clean copper (111) surface, reaction C2H5S2* → C2H4S + SH* at a full inhibitor layer of 1,2-ethanedithiol (bound by ethanedithiol → C2H5S2* + ½ H2; 6.1 per nm²), 1.48 nm² cell; r2SCAN+rVV10 (remark: this method missed its lab check on layers' densities and losses; its electronic state is in doubt); activation energy barrier: 1.80 eV
TiN(111), with a full layer of O in the places of the next N, and H on one O in three, reaction O-H* + Ru(cymene)(chd) → O-Ru(chd)(cymene·H)* (Ru(cymene)(chd) = (1,3-cyclohexadiene)(p-cymene)ruthenium), 0.93 nm² cell; RPBE//r2SCAN+rVV10 (remark: r2SCAN+rVV10 missed its lab check on barriers; crowded by its periodic images; from a constrained structure, not a true saddle); activation energy E<sub>a</sub> referenced to the adsorbed state: 1.94 eV